Simulation summary

According to rev-vdW-DF2, the reaction CH2NCH2* → CH2NCH* + H* on Ni-terminated δ-Ni2Si(100) (axes b < a < c) (remark: this method missed its lab check) has an energy barrier for the surface reaction from the adsorbed initial state of 0.84 eV.
At the HSE06-D3(BJ)//r2SCAN+rVV10 level, the etch step (*N)2(*NH)SiH + H2O(g) → (*N)2SiH(OH)···*NH2 (H2O adding across the Si-N back bond (to *NH)) on β-Si3N4(0001) with 6.0 NH2 and 6.0 NH per nm² (1.50 nm² cell) shows a calculated electronic gap of the starting thin slab model, counting surface states of 4.24 eV, a slab HOMO energy vs. vacuum before the reaction step of -4.95 eV, an energy of the lowest unoccupied state of the initial slab, referenced to vacuum of -0.71 eV, a calculated thin-slab energy gap at the reaction saddle point, taking surface states into account of 4.37 eV and a calculated HOMO–LUMO gap of the thin slab with the reaction products adsorbed, including surface states of 4.25 eV.
According to B2GP-PLYP-D3(BJ)//ωB97X-D3(BJ), dissociative electron attachment to gas-phase ScCl$_3$(CO) yielding Cl⁻ and ScCl$_2$(CO) (remark: not checked against measurements) has a thermochemical onset at 0 K of 1.42 eV.
According to LAK ΔSCF on r2SCAN geometries, an In atom (neighbours O at 2.06, 2.15, 2.20 and 2.23 Å; H at 1.93 Å; nearest metal Zn at 2.95 Å; 1.87 Å from the defect) at an O vacancy holding two H (charge +2; as one H on metal and a hydroxyl; the missing O was bonded to 3 In and 1 Zn; nearest metals In at 1.9 Å, In at 2.3 Å, Zn at 2.6 Å, In at 2.8 Å and In at 3.4 Å) in amorphous In-Ga-Zn-O (In:Ga:Zn = 10:1:1) (remark: not checked against measurements; a learned potential made the glass; without the cell's charged background, about 0.2 eV higher per unit of positive charge) has an In 3d core-level binding energy shift relative to the In average in the defect-free film of 0.21 eV.
According to transition-state theory on r2SCAN+rVV10, bis(cyclopentadienyl)cobalt adsorbed on a full inhibitor layer of acetylacetone (enol) (bound by Hacac → C5H7O2* + ½ H2; 2.7 per nm²) on bare Cu(111) surface (1.48 nm² surface unit cell) (remark: not checked against measurements; the inhibitors move aside, over an unknown barrier; with estimated vibrations) has an Arrhenius activation energy of molecular desorption at 250 °C of 0.61 eV, a log10 A (s⁻¹), molecular desorption, 250 °C of 16.5, a decadic logarithm of the molecular desorption rate constant in s⁻¹ at 150 °C of 9.2, a decadic logarithm of the molecular desorption rate constant in s⁻¹ at 250 °C of 10.6 and a decadic logarithm of the molecular desorption rate constant in s⁻¹ at 350 °C of 11.5.
At the PBE0-D3(BJ)/SMD//B3LYP-D4 with no outer waters and a literature proton hydration energy level, the aqueous equilibrium [Sb(C3H2O4)(OH)(H2O)] + H2O ⇌ [Sb(C3H2O4)(OH)2(H2O)]⁻ + H⁺ (ligand, in any protonation state: malonate) (remark: the same calculation in ωB97M-V/SMD missed its lab check; the method's mean absolute error on like measurements is 4.1 log units) shows a pKa (25 °C) of 7.5.
At the r2SCAN+rVV10 level, Cd-doped wurtzite ZnO with Cd on 25% of cation sites ((0001) growth plane, +1% biaxial strain, disorder represented by a single quasi-random Zn$_{36}$Cd$_{12}$O$_{48}$ supercell) (remark: this method missed its lab check) shows a high-frequency dielectric constant perpendicular to the c axis of 5.06 and an ε∞ (E ∥ c) of 5.00.
At the scalar-relativistic ωB97M-V level, an isolated pair of neutral Be and Mg atoms (lowest electronic state found, relative to the separate atoms) (remark: not checked against measurements) shows a pair potential V(r) at r = 1.2 Å of 12.63 eV, a pair potential V(r) at r = 1.3 Å of 10.02 eV, a pair potential V(r) at r = 1.4 Å of 8.009 eV, a pair potential V(r) at r = 1.5 Å of 6.455 eV, a pair potential V(r) at r = 1.6 Å of 5.036 eV and a pair potential V(r) at r = 1.8 Å of 3.129 eV.
According to harmonic transition-state theory on optB88-vdW//rev-vdW-DF2, the reaction SiH$_2$I* → SiHI* + H* on Ru/Si-terminated CsCl-type RuSi(110) (remark: the same calculation in rev-vdW-DF2 missed its lab check on barriers) has a log10 of the forward rate constant in s⁻¹ at 200 °C of 3.6, a log10 of the forward rate constant in s⁻¹ at 300 °C of 5.1, a log10 of the forward rate constant in s⁻¹ at 400 °C of 6.2 and a log10 k$_b$ (s⁻¹ per site, unit coverages) at 300 °C of 7.4.
According to RPBE//rev-vdW-DF2, the reaction CH3C(C)CHC* + O* → CH2C(C)CHC* + OH* on Ru(0001) (remark: not checked against measurements) has a surface reaction energy ΔE, each adsorbate in its own cell of 0.83 eV.
According to r2SCAN meta-GGA, an O atom (bonded to 2 In and 1 Ga at 1.87 to 2.09 Å) in a-In-Ga-O (cation ratio In:Ga = 1:1) (quenched sample no. 3, free of defects) (remark: such values missed their lab check; a learned potential made the glass) has a C_Q(¹⁷O) of 3.12 MHz and an EFG tensor asymmetry of 0.37.
At the HSE06 hybrid DFT level, interstitial O next to interstitial O in beta-Ga2O3 [C2/m] (charge +1, spin 1/2, about C1 symmetry, nucleus: Ga with 6 O at 1.91 to 2.04 Å, 2.02 Å from the atom with the most spin) (remark: this charge is never the stable one) shows a C$_Q$(⁶⁹Ga) of 13.4 MHz, an asymmetry parameter of the electric-field-gradient (EFG) tensor of 0.67, a spin density integrated over the atom's Voronoi cell of -0.001 electrons, a s-projected spin magnetization within the atom's PAW sphere of -0.002 electrons, a p-orbital spin population in the atom's PAW sphere of -0.002 electrons and a d contribution to the site's PAW-sphere spin magnetisation of 0.002 electrons.